First-principles data

* Sn6InNi4 (I-42m), (1 0 0) surface plane, 10.1 Å thick film: DFT (LDA) electronic DOS in a window of about ±0.2 eV centered on the Fermi energy 0.588 states/eV per atom
* GaWSrO5 (C2/c): DFT-r2SCAN cell length a 6.872 Å, unit-cell edge length b 9.154 Å, c-axis lattice parameter 7.447 Å
* TlCr5Se8 (P-1), Ni substituting for Cr (site 1 of 3), 1 in 10: MACE-MPA-0 (machine-learned potential) substitutional energy 0.91 eV
* CaScAsO (Pmma), neutral As-on-Sc antisite, 32-atom cell, from the pure elements: DFT-r2SCAN formation energy 5.44 eV